Calculated properties

| compound | symmetry | case | functional | remark | result |
|---|---|---|---|---|---|
| SrNa₂O₂ | P3̄m1 | - | MACE-MPA-0 (machine-learned potential) | - | energy of formation -1.91 eV/atom |
| Hf6Zn4InPb | I4/mmm | +3% biaxial strain in the (001) plane | HSE06 hybrid DFT | - | volume 20.0 Å³/atom |
| Cu₂Sc₃Mg | P4/mmm | - | DFT (PBEsol) | - | volume 18.7 Å³/atom |
| C₄₂H₂₄N₁₆Te₂ | P1̄ | - | HSE06+D3(BJ) | doubtful: the cell isn't fully relaxed | calculated smallest direct gap 0.109 eV |
| Rb₂SBr₄ | I4/mmm | +4.5% shear strain between [100] and [001] | DFT-LDA | - | mean electron mass 0.70 m_e |
| Ti2CSb | P63/mmc | - | SCAN | - | density of states within about 0.2 eV of the Fermi level 0.640 states/eV per atom |
| PtHf₂S₆ | P3̄m1 | - | DFT-LDA | - | mean electron mass 0.54 m_e |
| PbY₃B | Pm3̄m | - | PET-OMat-S (machine-learned potential) | - | shear modulus (Hill average) 52.93 GPa; Young's modulus (Hill average) 123.8 GPa; elastic constant C11 149.7 GPa; elastic constant C12 18.59 GPa; elastic constant C44 45.87 GPa; Poisson's ratio (Hill average) 0.169 |
| CoIrNb₆ | I4/mmm | - | PET-OMat-S (machine-learned potential) | - | elastic constant C44 51.75 GPa; Poisson's ratio (Hill average) 0.375; longitudinal speed of sound in a polycrystal 5.095 km/s; transverse speed of sound in a polycrystal 2.277 km/s; elastic Debye temperature 297.4 K |
| In₆P₃BiSb₂ | P3m1 | - | DFT (PBEsol) | - | reflectance at 589 nm 39.24 %; refractive index at 589 nm 3.768; extinction coefficient at 589 nm 1.439; refractive index at 193 nm 0.835; extinction coefficient at 193 nm 2.159 |
| Sn₂Zn₂La₃ | Immm | - | MACE-MPA-0 (machine-learned potential) | - | lowest optical phonon at the zone centre (negative if imaginary) 38.58 cm⁻¹ |
| Cu₃AlTi | R3̄m | R-3m order with 57% unlike pairs | r2SCAN meta-GGA | - | volume 13.2 Å³/atom |
| PdFe₃Ir₃ | Cmcm | at 9 GPa | DFT (PBEsol) | - | volume 12.5 Å³/atom |
| Rh₂TiTa | P4/mmm | - | r2SCAN meta-GGA | - | density 11.68 g/cm³; mean distance to the nearest neighbour 2.729 Å; lattice constant a 4.647 Å; lattice constant c 2.862 Å; mean distance from the Rh site to its 8 nearest neighbours 2.729 Å |
| Au₂Sb₃ | P6₃/mmc | - | PET-OMat-S (machine-learned potential) | - | volume 25.6 Å³/atom |
| CdLi₂SiTe₄ | I4̄2m | -2.25% uniaxial strain along [001] | DFT (PBEsol) | - | volume 29.4 Å³/atom |
| Al₂Ga₅Sb₇ | I4̄m2 | +2.4% uniaxial strain along [001], other dimensions held | r2SCAN meta-GGA | - | hole mass (harmonic mean over directions) 0.083 m_e; energy relative to the unstrained cell 4.265 meV/atom; uniaxial stress, positive in tension 2.015 GPa |
| MgYPd | P-62m | - | HSE06 hybrid DFT | - | calculated band gap 0.00 eV |
| RhLi₄O₄ | I4/m | - | DFT (PBEsol) | - | shear modulus (Hill average) 22.06 GPa; Young's modulus (Hill average) 59.19 GPa; elastic constant C11 77.53 GPa; elastic constant C12 43.16 GPa; elastic constant C13 63.76 GPa; elastic constant C33 88.23 GPa |
| PdRu₂Si₂ | P4/mbm | - | PET-OMat-S (machine-learned potential) | - | elastic constant C44 87.63 GPa; Poisson's ratio (Hill average) 0.425 |
| NiRbCsC₂ | P6̄m2 | - | r2SCAN+rVV10 | doubtful | mean electron mass 0.30 m_e |
| BiY2FeO6 | R3 | - | PBEsol+U | not the ground state | calculated band gap 1.53 eV |
| TiSi | P4/mmm | - | r2SCAN meta-GGA | doubtful: the cell is unstable against strain in DFT | elastic constant C11 265.8 GPa; elastic constant C12 47.33 GPa; elastic constant C13 101.1 GPa; elastic constant C33 275.8 GPa; elastic constant C44 89.95 GPa |
| Mg₃N₂ | P3̄m1 | -3% biaxial strain in the (11-20) plane | mBJ | - | hole mass (harmonic mean over directions) 0.637 m_e |
| AgTeS2 | Pmn21 | - | DFT (PBEsol) | - | energy of formation 0.01 eV/atom |
| TiZnCu₂Se₄ | I4̄2m | - | r2SCAN meta-GGA | - | density 5.252 g/cm³; mean distance to the nearest neighbour 2.418 Å; lattice constant a 5.631 Å; lattice constant c 11.10 Å; mean distance from the Ti site to its 4 nearest neighbours 2.422 Å |
| Ag2O | R-3m | +1.2% biaxial strain in the (0001) plane | PET-MAD-S 1.6 (machine-learned potential) | - | energy relative to the unstrained cell 1.114 meV/atom; mean in-plane stress, positive in tension 1.012 GPa |
| GaLi₃H₆ | C2/m | - | DFT (PBEsol) | - | mean electron mass 0.46 m_e |
| SeOF₂ | Pca2₁ | - | rev-vdW-DF2 | - | calculated smallest direct gap 3.654 eV |
| Ag₂TaHf₅ | P4̄m2 | -1.2% uniaxial strain along [001] | r2SCAN meta-GGA | - | mean transverse strain 0.279 % |
| PbAu₂Gd | Fm3̄m | - | DFT (PBEsol) | - | energy of formation -0.61 eV/atom |
| MnCrTa₂ | Fm3̄m | - | DFT (PBEsol) | - | calculated band gap 0.00 eV |